DFT results

VTaP2 [P-3m1, trigonal]
functional: r2SCAN meta-GGA
softest optical mode frequency at q = 0 (negative if unstable): 199.3 cm⁻¹
phonon-limited in-plane resistivity ρab at 300 K: 31.23 μΩ cm
phonon-limited resistivity along the c axis at 300 K: 32.76 μΩ cm
electron-phonon mass enhancement parameter λ: 0.309
mean free path of electrons at 300 K: 5.445 nm

K3GaP2O8 [C2/m, monoclinic]
functional: r2SCAN meta-GGA
E_f: -2.40 eV per atom

ScZrV2P2 [I4mm, tetragonal]
functional: r2SCAN+SOC
near-Fermi-level density of states (DOS, window half-width ≈ 0.2 eV): 0.392 states/eV per atom

Zr2Ta3Nb3O12 [P1, triclinic]
functional: HSE06 hybrid DFT
remark: doubtful: it includes the strain energy of another functional's geometry
alloy formation enthalpy from the R-3 parent compounds ZrNb3O6 and ZrTa3O6: -4.564 meV/atom

LuO3 [Cmcm], +1% biaxial strain in the (001) plane
functional: HSE06 hybrid DFT
calculated energy gap: 0.00 eV

NiInBi [P63mc, hexagonal]
functional: r2SCAN meta-GGA
near-Fermi-level density of states (DOS, window half-width ≈ 0.2 eV): 0.533 states/eV per atom

TaNb3P2N2 [Cm, monoclinic]
functional: PET-OMAD-S (machine-learned potential)
shear modulus (VRH average): 105.1 GPa
Young's modulus (Voigt–Reuss–Hill average): 271.4 GPa
largest normal-mode wavenumber at the simulation cell's Brillouin-zone center: 544.1 cm⁻¹
alloy formation enthalpy from the Cm parent compounds TaNb3P4 and TaNb3N4: 227.5 meV/atom
Poisson's ratio (Voigt–Reuss–Hill average): 0.291
vL (polycrystal): 6.441 km s⁻¹

Ta2Sn [I4/mmm]
functional: optB88-vdW
softest optical mode frequency at q = 0 (negative if unstable): 144.3 cm⁻¹

Mo2NiAl3 [R-3m, rhombohedral]
functional: DFT (PBEsol)
E_f: -0.35 eV per atom

BaPd2Au4 [I4/mmm, tetragonal]
functional: r2SCAN+SOC
calculated energy gap: 0.00 eV

CoCuAl5 [Cm, monoclinic]
functional: EAM (force field)
V/N: 15.2 Å3/atom

BaRh2Cu3 [P6/mmm, hexagonal], keeping the BaRh2Zn3 lattice
functional: MVS
near-Fermi-level density of states (DOS, window half-width ≈ 0.2 eV): 0.972 states/eV per atom